Relaxed structures from a DFT study of the reaction SiH4(g) + H* → SiH3* + H2(g) (exchange with a surface group; the molecule's H atom bonds to the surface group's H atom, and the rest of the molecule stays on the surface) at a surface P atom on H-covered In0.5Ga0.5P(001)-2×2

They can include metastable forms and reference structures, such as a clean host or a free molecule. Learned potentials proposed many of the starting structures, and made any amorphous part.

A slab (Ga12H20In12P32Si), relaxed in r2SCAN+rVV10 with the first 28 atoms held:
77
Lattice="11.3226 0 0 0 11.3226 0 0 0 27.5" pbc="T T F"
H 0.646 0.646 6
H 6.308 0.646 6
H 2.184 2.184 6
H 7.846 2.184 6
H 5.015 5.015 6
H 10.676 5.015 6
H 0.646 6.308 6
H 6.308 6.308 6
H 2.184 7.846 6
H 7.846 7.846 6
H 5.015 10.676 6
H 10.676 10.676 6
P 1.415 1.415 6.929
P 7.077 1.415 6.929
P 4.246 4.246 6.929
P 9.907 4.246 6.929
P 1.415 7.077 6.929
P 7.077 7.077 6.929
P 4.246 9.907 6.929
P 9.907 9.907 6.929
Ga 2.831 0 8.344
In 8.492 0 8.344
Ga 0 2.831 8.344
Ga 5.661 2.831 8.344
In 2.831 5.661 8.344
Ga 8.492 5.661 8.344
In 0 8.492 8.344
In 5.661 8.492 8.344
P 4.236 1.457 9.664
P 1.405 4.131 9.733
P 7.234 4.104 9.65
P 9.933 1.563 9.808
P 9.797 7.073 9.768
P 4.152 7.181 9.824
P 7.118 9.903 9.849
P 1.479 10.015 9.768
Ga 0.034 0.097 10.996
Ga 2.855 2.811 11.009
In 5.744 5.635 10.991
Ga 8.573 8.59 11.085
In 5.693 0.085 11.329
Ga 8.549 2.889 11.285
In 0.004 5.63 11.26
In 2.845 8.63 11.439
P 1.504 1.389 12.287
P 4.218 4.172 12.339
P 7.147 7.232 12.336
P 9.969 10.023 12.3
P 7.179 1.573 12.825
P 9.84 4.244 12.786
P 1.471 7.01 12.89
P 4.382 9.928 12.99
Ga 5.464 2.977 13.931
Ga 3.135 5.579 13.897
Ga 5.817 8.285 13.939
Ga 8.749 11.3 13.877
In 0.096 2.641 13.984
In 8.465 5.97 14.077
In 11.129 8.593 14.089
In 2.852 0.289 14.151
P 7.71 9.368 15.018
P 2.249 3.683 15.139
P 6.31 4.946 15.074
P 4.804 6.575 15.257
P 0.678 10.724 15.296
P 10.328 0.863 15.442
P 3.863 2.174 15.509
P 9.239 7.845 15.631
H 1.498 6.99 16.307
H 7.318 9.837 16.296
H 6.508 4.579 16.426
H 1.958 4.09 16.462
H 0.906 10.427 16.659
H 2.964 8.8 16.947
Si 2.113 7.699 17.46
H 2.914 6.753 18.265
H 1.024 8.276 18.287

A slab (Ga12H20In12P32Si), relaxed in r2SCAN+rVV10 with the first 28 atoms held:
77
Lattice="11.3226 0 0 0 11.3226 0 0 0 27.5" pbc="T T F"
H 0.646 0.646 6
H 6.308 0.646 6
H 2.184 2.184 6
H 7.846 2.184 6
H 5.015 5.015 6
H 10.676 5.015 6
H 0.646 6.308 6
H 6.308 6.308 6
H 2.184 7.846 6
H 7.846 7.846 6
H 5.015 10.676 6
H 10.676 10.676 6
P 1.415 1.415 6.929
P 7.077 1.415 6.929
P 4.246 4.246 6.929
P 9.907 4.246 6.929
P 1.415 7.077 6.929
P 7.077 7.077 6.929
P 4.246 9.907 6.929
P 9.907 9.907 6.929
Ga 2.831 0 8.344
In 8.492 0 8.344
Ga 0 2.831 8.344
Ga 5.661 2.831 8.344
In 2.831 5.661 8.344
Ga 8.492 5.661 8.344
In 0 8.492 8.344
In 5.661 8.492 8.344
P 4.236 1.458 9.664
P 1.405 4.132 9.734
P 7.234 4.104 9.651
P 9.933 1.563 9.808
P 9.799 7.072 9.769
P 4.153 7.18 9.824
P 7.117 9.903 9.848
P 1.48 10.014 9.767
Ga 0.034 0.097 10.993
Ga 2.855 2.812 11.009
In 5.743 5.634 10.993
Ga 8.573 8.589 11.081
In 5.695 0.088 11.33
Ga 8.549 2.889 11.287
In 0.004 5.628 11.265
In 2.845 8.629 11.44
P 1.503 1.389 12.283
P 4.218 4.172 12.342
P 7.151 7.229 12.333
P 9.964 10.026 12.295
P 7.181 1.576 12.83
P 9.839 4.241 12.791
P 1.471 7.009 12.895
P 4.383 9.929 12.986
Ga 5.464 2.982 13.938
Ga 3.134 5.578 13.901
Ga 5.822 8.289 13.929
Ga 8.753 11.3 13.883
In 0.096 2.635 13.986
In 2.858 0.295 14.143
In 8.462 5.968 14.081
In 11.123 8.596 14.078
P 7.71 9.369 15.018
P 2.245 3.678 15.134
P 6.303 4.956 15.082
P 4.801 6.588 15.25
P 0.692 10.71 15.288
P 10.342 0.851 15.45
P 3.862 2.175 15.512
P 9.239 7.846 15.629
H 7.315 9.834 16.296
H 6.493 4.592 16.437
H 1.941 4.077 16.457
H 0.925 10.385 16.644
H 2.235 6.514 17.58
H 4.022 4.931 18.014
Si 3.31 6.126 18.527
H 4.253 7.252 18.709
H 2.689 5.791 19.834

A slab (Ga12H20In12P32Si), relaxed in r2SCAN+rVV10 with the first 28 atoms held:
77
Lattice="11.3226 0 0 0 11.3226 0 0 0 27.5" pbc="T T F"
H 0.646 0.646 6
H 6.308 0.646 6
H 2.184 2.184 6
H 7.846 2.184 6
H 5.015 5.015 6
H 10.676 5.015 6
H 0.646 6.308 6
H 6.308 6.308 6
H 2.184 7.846 6
H 7.846 7.846 6
H 5.015 10.676 6
H 10.676 10.676 6
P 1.415 1.415 6.929
P 7.077 1.415 6.929
P 4.246 4.246 6.929
P 9.907 4.246 6.929
P 1.415 7.077 6.929
P 7.077 7.077 6.929
P 4.246 9.907 6.929
P 9.907 9.907 6.929
Ga 2.831 0 8.344
In 8.492 0 8.344
Ga 0 2.831 8.344
Ga 5.661 2.831 8.344
In 2.831 5.661 8.344
Ga 8.492 5.661 8.344
In 0 8.492 8.344
In 5.661 8.492 8.344
P 4.236 1.457 9.665
P 1.405 4.132 9.733
P 7.235 4.103 9.65
P 9.933 1.563 9.806
P 9.798 7.072 9.77
P 4.153 7.18 9.823
P 7.117 9.904 9.848
P 1.48 10.015 9.768
Ga 0.034 0.098 10.993
Ga 2.856 2.813 11.008
In 5.745 5.635 10.991
Ga 8.57 8.59 11.083
In 5.695 0.085 11.331
Ga 8.551 2.889 11.286
In 0.005 5.628 11.265
In 2.846 8.629 11.44
P 1.5 1.394 12.285
P 4.222 4.172 12.339
P 7.146 7.233 12.335
P 9.964 10.026 12.295
P 7.183 1.574 12.828
P 9.841 4.241 12.79
P 1.473 7.008 12.895
P 4.384 9.925 12.989
Ga 5.47 2.982 13.932
Ga 3.141 5.577 13.9
Ga 5.816 8.28 13.942
Ga 8.753 11.299 13.884
In 0.095 2.637 13.993
In 2.854 0.289 14.137
In 8.462 5.968 14.074
In 11.122 8.594 14.076
P 7.709 9.368 15.02
P 2.25 3.682 15.138
P 6.308 4.953 15.077
P 4.798 6.579 15.27
P 0.69 10.709 15.288
P 10.34 0.849 15.453
P 3.862 2.171 15.497
P 9.239 7.843 15.625
H 7.32 9.833 16.299
H 6.518 4.582 16.425
H 1.968 4.087 16.465
H 0.928 10.385 16.644
H 5.724 3.311 18.249
H 3.338 3.495 18.633
H 4.462 1.364 18.949
Si 4.589 2.834 19.072
H 4.848 3.186 20.49

A slab (Ga12H20In12P32Si), relaxed in r2SCAN+rVV10 with the first 28 atoms held:
77
Lattice="11.3226 0 0 0 11.3226 0 0 0 27.5" pbc="T T F"
H 0.646 0.646 6
H 6.308 0.646 6
H 2.184 2.184 6
H 7.846 2.184 6
H 5.015 5.015 6
H 10.676 5.015 6
H 0.646 6.308 6
H 6.308 6.308 6
H 2.184 7.846 6
H 7.846 7.846 6
H 5.015 10.676 6
H 10.676 10.676 6
P 1.415 1.415 6.929
P 7.077 1.415 6.929
P 4.246 4.246 6.929
P 9.907 4.246 6.929
P 1.415 7.077 6.929
P 7.077 7.077 6.929
P 4.246 9.907 6.929
P 9.907 9.907 6.929
Ga 2.831 0 8.344
In 8.492 0 8.344
Ga 0 2.831 8.344
Ga 5.661 2.831 8.344
In 2.831 5.661 8.344
Ga 8.492 5.661 8.344
In 0 8.492 8.344
In 5.661 8.492 8.344
P 4.236 1.457 9.665
P 1.404 4.133 9.733
P 7.235 4.104 9.65
P 9.935 1.562 9.808
P 9.795 7.074 9.769
P 4.156 7.179 9.825
P 7.117 9.903 9.848
P 1.478 10.017 9.767
Ga 0.033 0.098 10.998
Ga 2.855 2.812 11.007
In 5.745 5.634 10.993
Ga 8.571 8.591 11.085
In 5.693 0.085 11.332
Ga 8.549 2.888 11.285
In 0.004 5.631 11.261
In 2.846 8.631 11.436
P 1.503 1.392 12.288
P 4.218 4.173 12.339
P 7.147 7.232 12.339
P 9.967 10.024 12.3
P 7.181 1.574 12.826
P 9.839 4.245 12.788
P 1.473 7.012 12.887
P 4.38 9.926 12.991
Ga 5.463 2.98 13.932
Ga 3.134 5.579 13.896
Ga 5.818 8.285 13.941
Ga 8.752 11.301 13.881
In 0.096 2.642 13.988
In 2.857 0.294 14.148
In 8.466 5.971 14.078
In 11.13 8.593 14.088
P 7.712 9.368 15.02
P 2.248 3.685 15.142
P 6.31 4.948 15.076
P 4.802 6.575 15.262
P 0.684 10.721 15.292
P 10.334 0.861 15.448
P 3.864 2.177 15.512
P 9.241 7.845 15.633
H 1.542 7.167 16.228
H 7.315 9.841 16.295
H 6.511 4.579 16.427
H 1.958 4.099 16.464
H 0.916 10.411 16.652
H 3.083 8.782 17.156
Si 2.122 7.703 17.49
H 2.792 6.61 18.229
H 1.018 8.267 18.304

A slab (Ga12H20In12P32Si), relaxed in r2SCAN+rVV10 with the first 28 atoms held:
77
Lattice="11.3226 0 0 0 11.3226 0 0 0 27.5" pbc="T T F"
H 0.646 0.646 6
H 6.308 0.646 6
H 2.184 2.184 6
H 7.846 2.184 6
H 5.015 5.015 6
H 10.676 5.015 6
H 0.646 6.308 6
H 6.308 6.308 6
H 2.184 7.846 6
H 7.846 7.846 6
H 5.015 10.676 6
H 10.676 10.676 6
P 1.415 1.415 6.929
P 7.077 1.415 6.929
P 4.246 4.246 6.929
P 9.907 4.246 6.929
P 1.415 7.077 6.929
P 7.077 7.077 6.929
P 4.246 9.907 6.929
P 9.907 9.907 6.929
Ga 2.831 0 8.344
In 8.492 0 8.344
Ga 0 2.831 8.344
Ga 5.661 2.831 8.344
In 2.831 5.661 8.344
Ga 8.492 5.661 8.344
In 0 8.492 8.344
In 5.661 8.492 8.344
P 4.236 1.458 9.664
P 1.405 4.131 9.733
P 7.234 4.104 9.651
P 9.932 1.563 9.807
P 9.799 7.071 9.769
P 4.151 7.181 9.824
P 7.117 9.904 9.848
P 1.479 10.014 9.768
Ga 0.034 0.097 10.993
Ga 2.855 2.812 11.009
In 5.743 5.634 10.992
Ga 8.572 8.589 11.081
In 5.695 0.087 11.33
Ga 8.549 2.889 11.287
In 0.004 5.627 11.264
In 2.845 8.629 11.44
P 1.502 1.391 12.284
P 4.219 4.171 12.341
P 7.149 7.231 12.332
P 9.964 10.026 12.295
P 7.18 1.575 12.829
P 9.84 4.241 12.791
P 1.47 7.008 12.895
P 4.383 9.929 12.987
Ga 5.465 2.98 13.937
Ga 3.135 5.577 13.899
Ga 5.819 8.287 13.932
Ga 8.752 11.301 13.882
In 0.096 2.637 13.989
In 2.857 0.295 14.142
In 8.462 5.968 14.077
In 11.122 8.596 14.077
P 7.71 9.369 15.017
P 2.246 3.68 15.137
P 6.304 4.955 15.079
P 4.799 6.585 15.252
P 0.691 10.71 15.287
P 10.341 0.851 15.449
P 3.861 2.174 15.511
P 9.238 7.846 15.626
H 7.315 9.834 16.295
H 6.499 4.593 16.432
H 1.948 4.086 16.459
H 0.925 10.385 16.643
H 4.248 4.612 17.889
H 2.59 6.377 18.001
Si 3.777 5.786 18.664
H 4.856 6.793 18.772
H 3.388 5.333 20.023

A slab (Ga12H18In12P32Si), relaxed in r2SCAN+rVV10 with the first 28 atoms held:
75
Lattice="11.3226 0 0 0 11.3226 0 0 0 27.5" pbc="T T F"
H 0.646 0.646 6
H 6.308 0.646 6
H 2.184 2.184 6
H 7.846 2.184 6
H 5.015 5.015 6
H 10.676 5.015 6
H 0.646 6.308 6
H 6.308 6.308 6
H 2.184 7.846 6
H 7.846 7.846 6
H 5.015 10.676 6
H 10.676 10.676 6
P 1.415 1.415 6.929
P 7.077 1.415 6.929
P 4.246 4.246 6.929
P 9.907 4.246 6.929
P 1.415 7.077 6.929
P 7.077 7.077 6.929
P 4.246 9.907 6.929
P 9.907 9.907 6.929
Ga 2.831 0 8.344
In 8.492 0 8.344
Ga 0 2.831 8.344
Ga 5.661 2.831 8.344
In 2.831 5.661 8.344
Ga 8.492 5.661 8.344
In 0 8.492 8.344
In 5.661 8.492 8.344
P 4.234 1.46 9.662
P 1.402 4.136 9.738
P 7.236 4.102 9.654
P 9.933 1.563 9.806
P 9.797 7.075 9.764
P 4.154 7.178 9.821
P 1.477 10.017 9.766
P 7.112 9.908 9.851
Ga 0.033 0.099 10.994
Ga 2.855 2.813 11.009
In 5.741 5.635 10.992
Ga 8.575 8.594 11.077
In 5.704 0.113 11.333
Ga 8.555 2.885 11.296
In 11.303 5.621 11.265
In 2.846 8.627 11.426
P 1.501 1.392 12.285
P 4.248 4.143 12.344
P 7.175 7.212 12.327
P 9.968 10.023 12.296
P 7.184 1.586 12.845
P 9.821 4.253 12.803
P 1.462 7.013 12.881
P 4.368 9.945 12.971
Ga 3.048 5.492 13.831
Ga 5.892 8.383 13.857
Ga 8.761 11.316 13.873
In 0.07 2.63 13.976
Ga 5.538 3.077 14.015
In 8.33 5.875 14.143
In 11.095 8.574 14.085
In 2.854 0.312 14.153
P 4.922 6.467 14.989
P 7.737 9.375 15.025
P 2.234 3.654 15.147
P 0.69 10.691 15.28
P 6.377 4.835 15.415
P 10.346 0.842 15.452
P 3.868 2.178 15.513
P 9.218 7.812 15.618
H 7.299 9.839 16.289
H 1.946 4.117 16.453
H 0.925 10.378 16.639
H 3.269 8.227 16.814
Si 4.241 7.117 17.019
H 3.579 5.991 17.72
H 5.402 7.606 17.798

A slab (Ga12H18In12P32Si), relaxed in r2SCAN+rVV10 with the first 28 atoms held:
75
Lattice="11.3226 0 0 0 11.3226 0 0 0 27.5" pbc="T T F"
H 0.646 0.646 6
H 6.308 0.646 6
H 2.184 2.184 6
H 7.846 2.184 6
H 5.015 5.015 6
H 10.676 5.015 6
H 0.646 6.308 6
H 6.308 6.308 6
H 2.184 7.846 6
H 7.846 7.846 6
H 5.015 10.676 6
H 10.676 10.676 6
P 1.415 1.415 6.929
P 7.077 1.415 6.929
P 4.246 4.246 6.929
P 9.907 4.246 6.929
P 1.415 7.077 6.929
P 7.077 7.077 6.929
P 4.246 9.907 6.929
P 9.907 9.907 6.929
Ga 2.831 0 8.344
In 8.492 0 8.344
Ga 0 2.831 8.344
Ga 5.661 2.831 8.344
In 2.831 5.661 8.344
Ga 8.492 5.661 8.344
In 0 8.492 8.344
In 5.661 8.492 8.344
P 4.234 1.459 9.666
P 1.402 4.135 9.734
P 7.236 4.103 9.65
P 9.934 1.561 9.806
P 9.796 7.074 9.77
P 4.155 7.177 9.824
P 7.116 9.905 9.847
P 1.478 10.016 9.768
Ga 0.033 0.098 10.996
Ga 2.853 2.815 11.008
In 5.747 5.632 10.994
Ga 8.57 8.592 11.082
In 5.693 0.088 11.331
Ga 8.552 2.886 11.285
In 0.002 5.63 11.267
In 2.845 8.627 11.436
P 1.498 1.395 12.286
P 4.22 4.173 12.339
P 7.145 7.234 12.333
P 9.963 10.025 12.298
P 7.185 1.573 12.828
P 9.839 4.239 12.792
P 1.475 7.007 12.895
P 4.382 9.925 12.983
Ga 5.47 2.981 13.929
Ga 3.142 5.576 13.903
Ga 5.816 8.285 13.935
Ga 8.754 11.298 13.889
In 0.096 2.638 13.997
In 2.855 0.288 14.135
In 8.448 5.96 14.071
In 11.119 8.588 14.076
P 7.71 9.363 15.019
P 2.259 3.676 15.142
P 6.304 4.943 15.107
P 4.798 6.589 15.269
P 0.69 10.703 15.285
P 10.343 0.848 15.457
P 3.869 2.162 15.501
P 9.235 7.834 15.625
H 7.312 9.829 16.296
H 1.981 4.092 16.466
H 0.931 10.377 16.64
H 7.441 3.18 17.302
Si 6.612 4.414 17.263
H 5.303 4.18 17.915
H 7.328 5.529 17.927

A slab (Ga12H18In12P32Si), relaxed in r2SCAN+rVV10 with the first 28 atoms held:
75
Lattice="11.3226 0 0 0 11.3226 0 0 0 27.5" pbc="T T F"
H 0.646 0.646 6
H 6.308 0.646 6
H 2.184 2.184 6
H 7.846 2.184 6
H 5.015 5.015 6
H 10.676 5.015 6
H 0.646 6.308 6
H 6.308 6.308 6
H 2.184 7.846 6
H 7.846 7.846 6
H 5.015 10.676 6
H 10.676 10.676 6
P 1.415 1.415 6.929
P 7.077 1.415 6.929
P 4.246 4.246 6.929
P 9.907 4.246 6.929
P 1.415 7.077 6.929
P 7.077 7.077 6.929
P 4.246 9.907 6.929
P 9.907 9.907 6.929
Ga 2.831 0 8.344
In 8.492 0 8.344
Ga 0 2.831 8.344
Ga 5.661 2.831 8.344
In 2.831 5.661 8.344
Ga 8.492 5.661 8.344
In 0 8.492 8.344
In 5.661 8.492 8.344
P 4.235 1.459 9.665
P 1.405 4.132 9.733
P 7.236 4.103 9.651
P 9.933 1.562 9.806
P 9.799 7.072 9.77
P 4.152 7.18 9.823
P 7.117 9.904 9.847
P 1.48 10.015 9.769
Ga 0.034 0.098 10.994
Ga 2.855 2.814 11.01
In 5.745 5.633 10.991
Ga 8.572 8.591 11.082
In 5.695 0.087 11.329
Ga 8.553 2.887 11.286
In 0.004 5.626 11.265
In 2.845 8.627 11.44
P 1.498 1.395 12.285
P 4.222 4.172 12.341
P 7.143 7.235 12.33
P 9.965 10.026 12.296
P 7.185 1.572 12.827
P 9.842 4.238 12.791
P 1.473 7.005 12.896
P 4.384 9.927 12.984
Ga 5.472 2.978 13.93
Ga 3.143 5.577 13.902
Ga 5.816 8.286 13.936
Ga 8.754 11.299 13.885
In 0.098 2.638 13.998
In 2.853 0.288 14.134
In 8.449 5.96 14.065
In 11.119 8.588 14.075
P 7.711 9.365 15.018
P 2.259 3.677 15.143
P 6.307 4.944 15.104
P 4.799 6.588 15.266
P 0.69 10.704 15.285
P 10.342 0.847 15.454
P 3.868 2.161 15.499
P 9.234 7.835 15.62
H 7.319 9.829 16.297
H 1.976 4.085 16.469
H 0.931 10.381 16.641
H 7.559 3.281 17.311
Si 6.635 4.445 17.262
H 5.347 4.108 17.912
H 7.258 5.613 17.929

A slab (Ga12H18In12P32Si), relaxed in r2SCAN+rVV10 with the first 28 atoms held:
75
Lattice="11.3226 0 0 0 11.3226 0 0 0 27.5" pbc="T T F"
H 0.646 0.646 6
H 6.308 0.646 6
H 2.184 2.184 6
H 7.846 2.184 6
H 5.015 5.015 6
H 10.676 5.015 6
H 0.646 6.308 6
H 6.308 6.308 6
H 2.184 7.846 6
H 7.846 7.846 6
H 5.015 10.676 6
H 10.676 10.676 6
P 1.415 1.415 6.929
P 7.077 1.415 6.929
P 4.246 4.246 6.929
P 9.907 4.246 6.929
P 1.415 7.077 6.929
P 7.077 7.077 6.929
P 4.246 9.907 6.929
P 9.907 9.907 6.929
Ga 2.831 0 8.344
In 8.492 0 8.344
Ga 0 2.831 8.344
Ga 5.661 2.831 8.344
In 2.831 5.661 8.344
Ga 8.492 5.661 8.344
In 0 8.492 8.344
In 5.661 8.492 8.344
P 4.233 1.46 9.663
P 1.401 4.136 9.738
P 7.236 4.102 9.655
P 9.933 1.563 9.807
P 9.795 7.075 9.764
P 4.155 7.177 9.822
P 1.476 10.017 9.766
P 7.112 9.908 9.852
Ga 0.032 0.098 10.995
Ga 2.854 2.812 11.009
In 5.742 5.634 10.994
Ga 8.574 8.594 11.078
In 5.705 0.114 11.334
Ga 8.554 2.884 11.297
In 11.302 5.622 11.266
In 2.846 8.628 11.425
P 1.5 1.391 12.286
P 4.248 4.142 12.344
P 7.174 7.212 12.328
P 9.969 10.021 12.298
P 7.183 1.586 12.848
P 9.819 4.254 12.804
P 1.462 7.013 12.88
P 4.367 9.947 12.971
Ga 3.046 5.492 13.828
Ga 5.892 8.386 13.857
Ga 8.761 11.315 13.874
In 0.068 2.631 13.975
Ga 5.535 3.08 14.02
In 8.329 5.876 14.146
In 11.096 8.574 14.088
In 2.853 0.313 14.155
P 4.921 6.466 14.986
P 7.737 9.374 15.026
P 2.232 3.655 15.145
P 0.69 10.692 15.281
P 6.377 4.837 15.419
P 10.346 0.843 15.453
P 3.865 2.178 15.517
P 9.219 7.812 15.621
H 7.296 9.839 16.289
H 1.943 4.123 16.449
H 0.926 10.378 16.64
H 3.221 8.187 16.806
Si 4.223 7.104 17.015
H 3.589 5.961 17.713
H 5.368 7.622 17.799

A slab (Ga12H18In12P32Si), relaxed in r2SCAN+rVV10 with the first 28 atoms held:
75
Lattice="11.3226 0 0 0 11.3226 0 0 0 27.5" pbc="T T F"
H 0.646 0.646 6
H 6.308 0.646 6
H 2.184 2.184 6
H 7.846 2.184 6
H 5.015 5.015 6
H 10.676 5.015 6
H 0.646 6.308 6
H 6.308 6.308 6
H 2.184 7.846 6
H 7.846 7.846 6
H 5.015 10.676 6
H 10.676 10.676 6
P 1.415 1.415 6.929
P 7.077 1.415 6.929
P 4.246 4.246 6.929
P 9.907 4.246 6.929
P 1.415 7.077 6.929
P 7.077 7.077 6.929
P 4.246 9.907 6.929
P 9.907 9.907 6.929
Ga 2.831 0 8.344
In 8.492 0 8.344
Ga 0 2.831 8.344
Ga 5.661 2.831 8.344
In 2.831 5.661 8.344
Ga 8.492 5.661 8.344
In 0 8.492 8.344
In 5.661 8.492 8.344
P 4.235 1.459 9.667
P 1.402 4.136 9.741
P 7.233 4.104 9.65
P 9.934 1.563 9.797
P 9.797 7.075 9.771
P 4.156 7.175 9.817
P 1.48 10.016 9.764
P 7.116 9.903 9.853
Ga 0.022 0.092 10.979
Ga 2.868 2.824 11.009
In 5.752 5.646 10.998
Ga 8.562 8.58 11.096
In 5.701 0.102 11.332
Ga 8.567 2.895 11.277
In 11.318 5.631 11.277
In 2.85 8.623 11.423
P 1.476 1.408 12.27
P 9.966 10.024 12.296
P 4.229 4.18 12.352
P 7.153 7.219 12.354
P 7.206 1.58 12.818
P 9.806 4.269 12.797
P 1.485 7.015 12.889
P 4.406 9.904 12.973
Ga 5.71 3.219 13.911
Ga 3.201 5.642 13.901
Ga 8.743 11.283 13.886
In 0.02 2.62 13.957
Ga 5.809 8.237 13.967
In 2.742 0.141 14.053
In 11.074 8.533 14.064
In 8.294 5.867 14.168
P 7.702 9.355 15.017
P 2.173 3.749 15.085
P 3.796 2.212 15.163
P 4.836 6.545 15.325
P 0.637 10.664 15.298
P 10.328 0.842 15.463
P 6.349 4.864 15.463
P 9.21 7.812 15.616
H 7.321 9.841 16.292
H 2.014 4.018 16.469
H 0.939 10.385 16.651
Si 4.061 1.903 17.367
H 5.103 0.858 17.52
H 2.778 1.428 17.942
H 4.476 3.171 18.008
